DFT results

We ran HSE06@PBE on the (001) surface of GeSiN2O [P21] (19.2 Å film) and found that its theoretical smallest direct gap is 4.524 eV.
When the (11-20) hexagonal ordered MgS$_{0.25}$Se$_{0.75}$ surface [P-6m2] (11.1 Å thin film) is calculated with DFT (LDA), the E$_{vac}$ − E$_{CBM}$ is 3.51 eV.
When Sb on the Te site in a sheet of molybdenum ditelluride (x_Sb = 4.17%) is calculated with DFT (PBE) (remark: doubtful), the E$_{vac}$ − E$_{F}$ is 4.84 eV.
When Mg on the Li site in rhombohedral NaLiNb$_{2}$O$_{6}$ (sodium lithium niobium oxide) [R3] (site fraction 1/4) is calculated with DFT (PBE) (remark: doubtful: it includes the strain energy of another functional's geometry), the substitution energy E$_{sub}$ is -0.09 eV.
When the (010) monoclinic ordered Ga$_{0.5}$Al$_{0.5}$As surface [Cm] (8.0 Å thin film) is calculated with HSE06@PBE, the E$_{vac}$ − E$_{VBM}$ is 5.54 eV.
We ran PET-OMat-S (machine-learned potential) on monoclinic GeSSe [Cc] and found that its Hill shear modulus is 11.57 GPa and its Hill-averaged Young's modulus is 27.86 GPa.
When monoclinic AlVTe$_{4}$ (aluminum vanadium telluride) [P2/m] is calculated with PBE+D3(BJ), the formation energy per atom is -0.24 eV/atom.
We ran DFT (PBEsol) on the (11-20) trigonal ordered ZnS$_{0.5}$Se$_{0.5}$ surface [P3m1] (7.8 Å thin film) and found that its mean NN distance is 2.302 Å, its slab thickness d between the centres of the outermost atoms is 6.392 Å and its minimum interatomic distance is 2.241 Å.
We ran DFT (PBE) on Zn on the Al site (5-fold site) in rhombohedral alumina [R3m] (site fraction 1/14) and found that its substitution energy E$_{sub}$ is 5.99 eV.
We ran DFT (r2SCAN) on Ga on the Si site in tetragonal zirconium silicon sulfide [P4/nmm] (x_Ga = 12.5%) and found that its unit-cell edge length a is 3.562 Å, its c lattice constant is 8.122 Å, its average distance from the dopant site to its 8 nearest neighbors is 2.686 Å and its change in cell volume per atom is 0.495 %.
When a neutral S interstitial in Cd2SSe [Cm] (36-atom cell) is calculated with DFT (r2SCAN), the displacement d$_{max}$ of the most displaced host atom is 1.140 Å.
When neutral H in an interstitial position in indium nitride (36-atom simulation cell, N-rich chemical potentials) is calculated with DFT (PBE), the defect formation energy is 0.63 eV.
We ran DFT (PBEsol) on the (010) orthorhombic ordered Ge$_{0.5}$Si$_{0.5}$O$_{2}$ surface [Cmmm] (12.3 Å thin film) and found that its E$_{vac}$ − E$_{VBM}$ is 7.82 eV.
We ran PET-OMat-S (machine-learned potential) on the (11-20) wurtzite magnesium oxide surface [P6$_{3}$mc] (9.9 Å thin film) and found that its E$_{surf}$ is 1.35 J m⁻². In the lab, MgO (Fm-3m) shows a surface energy of 1.2 J/m² (experimental).
When cubic manganese disulfide [Pa-3] is calculated with DFT (PBEsol), the atomic volume is 13.4 Å³ per atom.
When Nb on the Ti site in Heusler SnFe$_{2}$Ti (x_Nb = 12.5%) is calculated with DFT (PBEsol), the DOS near E$_{F}$ (about ±0.4 eV) is 0.450 states/eV per atom.
We ran SCAN on a neutral Sn-on-Zn antisite in Li2Pd4ZnSn [R-3m] (32-atom cell) and found that its DOS near E$_{F}$ (about ±0.4 eV) is 0.373 states/eV per atom.
When Cd on the Ga site in tetragonal In$_{2}$GaAlN$_{4}$ (indium gallium aluminum nitride) [I-4] (site fraction 1/4) is calculated with PBEsol+D3(BJ), the theoretical ε(lowest unoccupied) − ε(highest occupied) is 0.000 eV.
We ran DFT (PBE) on the (100) surface of orthorhombic FeNiB$_{2}$ (iron nickel boride) [Pmn2$_{1}$] (6.1 Å thin film) (remark: doubtful) and found that its E$_{surf}$ is 2.97 J m⁻².
When the (100) orthorhombic GeSi$_{2}$C$_{2}$Sn surface [Imm2] (4.7 Å thin film) is calculated with DFT (PBEsol), the E$_{vac}$ − E$_{F}$ is 4.67 eV.
We ran LDA (VWN)+U on a sheet of CdCl2-type cobalt chloride (N = 3 layers) and found that its net magnetization is 1.00 Bohr magnetons per atom.
We ran HSE06@PBE on the (11-20) surface of Zn2SeTe [P3m1] (4.2 Å film) and found that its theoretical bandgap is 3.51 eV. In experiments on bulk ZnSe0.5Te0.5 (alloy, F-43m), the band gap is 2.12 eV.
When the (100) surface of LaZnSbO [P4/nmm] (4.2 Å film) is calculated with DFT (PBE), the E$_{surf}$ is 0.53 J m⁻².
When cubic spinel zinc indium sulfide is calculated with DFT (PBE), the directionally averaged hole effective mass (harmonic mean) is 0.980 m₀.
When neutral H in an interstitial position in orthorhombic Li$_{6}$FeNiN$_{4}$ (lithium iron nickel nitride) [I222] (24 atoms per supercell, pure elements as reference) is calculated with MACE-MPA-0 (machine-learned potential), the defect formation energy is 0.34 eV.
When monoclinic La$_{3}$YO$_{6}$ (lanthanum yttrium oxide) [Pm] is calculated with DFT (PBEsol), the atomic volume is 15.3 Å³ per atom.
We ran DFT (PBEsol) on tetragonal ordered Si$_{0.75}$Ge$_{0.25}$ [P-4m2] and found that its atomic volume is 20.8 Å³ per atom.
We ran revPBE+D3(BJ) on the (010) orthorhombic CdCaS$_{2}$O$_{8}$ surface [Amm2] (10.4 Å thin film) and found that its theoretical bandgap is 3.80 eV.
We ran PBE+D2 on the (11-20) trigonal GaBNSb surface [P3m1] (8.6 Å thin film) (remark: doubtful: it includes the strain energy of another functional's geometry) and found that its E$_{surf}$ is 0.39 J m⁻².
When a neutral missing O atom (next to 3 Sn) in rhombohedral ordered Sn$_{0.75}$Si$_{0.25}$O$_{2}$ [R-3] (24-atom simulation cell) is calculated with DFT (PBE), the theoretical largest energy gap near the Fermi level is 1.085 eV and the theoretical ε(lowest unoccupied) − ε(highest occupied) is 1.085 eV.
When a two-dimensional (2D) nanosheet of HfSnTe3S [Pm, #6] (2-layer slab) is calculated with LDA+SOC (remark: doubtful), the E$_{vac}$ − E$_{F}$ is 5.50 eV.
When Al on the Sn site in kesterite-type CNTSe (site fraction 1/4) is calculated with DFT (PBEsol), the substitution energy E$_{sub}$ is -0.92 eV.